| Compound | Space group | Case | Method | Remark | Surface energy per unit area [J m-2] |
|---|---|---|---|---|---|
| BaSrIn | F-43m | (110) surface, 11.5 Å film | MACE-MPA-0 (machine-learned potential) | - | 0.31 |
| SnSeTe | C2/m | (100) surface, 5.8 Å film | HSE | doubtful: it includes the strain energy of another functional's geometry | -0.07 |
| titanium vanadium arsenide (TiVAs) | P4/nmm | (100) face, 10.6-Å-thick slab | GGA-PBEsol | - | 2.22 |
| barium yttrium copper selenide (BaYCuSe3) | P21/m | (010) face, 4.1-Å-thick slab | vdW-DF-C09 | doubtful: it includes the strain energy of another functional's geometry | 0.77 |
| AgCu9 intermetallic | Pmmm | (110) face, 4.2-Å-thick slab | MACE-MPA-0 (machine-learned potential) | - | 1.12 |
| TiRu3Al2 | P4/mmm | (110) surface, 8.5 Å film | GGA-PBEsol | - | 2.61 |
| CaCuSn intermetallic | P-62m | (10-10) face, 19.1-Å-thick slab | PET-OMAD-S (machine-learned potential) | - | 0.85 |
| zirconium tantalum silicide (ZrTa2Si2) | P4/mbm | (100) face, 10.3-Å-thick slab | MACE-MPA-0 (machine-learned potential) | - | 2.28 |
| PdAg2 intermetallic | Pnma | (001) face, 13.6-Å-thick slab | SevenNet-l3i5 (machine-learned potential) | - | 0.97 |
| Zr3Ti2Ag intermetallic | P4/mmm | (110) face, 4.3-Å-thick slab | r²SCAN | - | 1.50 |
| ordered Mg0.5Cd0.25Zn0.25O | Cm | (010) face, 6.7-Å-thick slab | MACE-MPA-0 (machine-learned potential) | - | 0.98 |
| lanthanum zirconium silicide (LaZrSi) | P4/nmm | (100) face, 8.5-Å-thick slab | HSE | doubtful: it includes the strain energy of another functional's geometry | 1.24 |
| Ga2Al3N5 | C2/m | (010) surface, 8.2 Å film | GGA-PBEsol | - | 1.32 |
| Hf2PSe | R3m | (11-20) surface, 5.4 Å film | GGA-PBEsol | - | 1.40 |
| Zr4GaSnC2 | P-6m2 | (11-20) surface, 5.0 Å film | r²SCAN | - | 2.03 |
| Mo2C | Pnnm | (110) surface, 10.4 Å film | LDA | doubtful: it includes the strain energy of another functional's geometry | 3.40 |
| Y2RuF2 | I4/mmm | (100) surface, 5.2 Å film | GGA-PBEsol | - | 1.41 |
| Co2Pt3Ni intermetallic | P-3m1 | (0001) face, 6.4-Å-thick slab | r²SCAN | - | 1.15 |
| Zr2Pt2AlBi intermetallic | I-42d | (110) face, 6.7-Å-thick slab | optB88-vdW | doubtful: it includes the strain energy of another functional's geometry | 1.78 |
| Mg5ZnO6 | P-4m2 | (110) surface, 4.0 Å film | GGA-PBEsol | - | 1.13 |
| KNaGe2As2 | P3m1 | (11-20) surface, 3.8 Å film | LAK | doubtful: it includes the strain energy of another functional's geometry | 0.39 |
| V4NiGa intermetallic | Cmmm | (100) face, 9.8-Å-thick slab | r²SCAN | - | 2.50 |
| Ti2AlC | R3m | (11-20) surface, 6.1 Å film | HSE | doubtful: it includes the strain energy of another functional's geometry | 2.60 |
| CoAl5 intermetallic | P-3m1 | (11-20) face, 8.4-Å-thick slab | PET-OMat-S (machine-learned potential) | - | 1.18 |